L12 MnNi3 (space group Pm-3m), +1.6% biaxial strain in the (001) plane
functional: HSE12s
remark: doubtful; without LO-TO splitting
maximum zone-center phonon frequency (no LO-TO splitting): 272 1/cm

tetragonal Au2AgZn (space group P4/mmm)
functional: r²SCAN
remark: without LO-TO splitting
maximum zone-center phonon frequency (no LO-TO splitting): 169 1/cm

triclinic SiGeN2O (space group P1)
functional: HSE06
remark: without LO-TO splitting
maximum zone-center phonon frequency (no LO-TO splitting): 976 1/cm

tetragonal LaHf2Al4 (space group I4/mmm)
functional: PBEsol
remark: without LO-TO splitting
maximum zone-center phonon frequency (no LO-TO splitting): 329 1/cm

orthorhombic Al3PSb2 (space group Imm2), biaxially strained by +4.5% in the (001) plane
functional: PBEsol
remark: without LO-TO splitting
maximum zone-center phonon frequency (no LO-TO splitting): 390 1/cm

tetragonal MgZn4STe4 (space group I-4)
functional: r2SCAN+D3(BJ)
remark: without LO-TO splitting
maximum zone-center phonon frequency (no LO-TO splitting): 287 1/cm

IrC (space group P63/mmc), on the lattice of IrB
functional: r²SCAN
remark: doubtful; without LO-TO splitting
maximum zone-center phonon frequency (no LO-TO splitting): 84 1/cm

BaCoNiAs2 (space group I-4m2), on the lattice of BaCoNiP2
functional: PBEsol
remark: without LO-TO splitting
maximum zone-center phonon frequency (no LO-TO splitting): 300 1/cm

trigonal HfVPtS6 (space group P3m1), at the lattice parameters of HfNbPtS6
functional: r2SCAN+rVV10
remark: without LO-TO splitting
maximum zone-center phonon frequency (no LO-TO splitting): 346 1/cm

trigonal MoSi5C6 (space group P3m1)
functional: PET-OMAD-S (machine-learned potential)
remark: without LO-TO splitting
maximum zone-center phonon frequency (no LO-TO splitting): 877 1/cm

tetragonal As2O2Se (space group I4/mmm)
functional: PBEsol
remark: without LO-TO splitting
maximum zone-center phonon frequency (no LO-TO splitting): 454 1/cm

α-rhombohedral B
functional: PBEsol
remark: without LO-TO splitting
maximum zone-center phonon frequency (no LO-TO splitting): 1180 1/cm

tetragonal SrHfPtAs2 (space group I-4m2)
functional: PBEsol
remark: without LO-TO splitting
maximum zone-center phonon frequency (no LO-TO splitting): 218 1/cm

rhombohedral CdBi4Sb4Se (space group R3m), at the lattice parameters of CdIn4Sb4Se
functional: r²SCAN
remark: without LO-TO splitting
maximum zone-center phonon frequency (no LO-TO splitting): 164 1/cm

Cs4RbCuO2Te (space group P4/mmm), +1.12% shear strain between [110] and [001]
functional: HISS
remark: without LO-TO splitting
maximum zone-center phonon frequency (no LO-TO splitting): 622 1/cm

tetragonal MgNbRh2 (space group P4/mmm)
functional: PET-OMat-S (machine-learned potential)
remark: without LO-TO splitting
maximum zone-center phonon frequency (no LO-TO splitting): 294 1/cm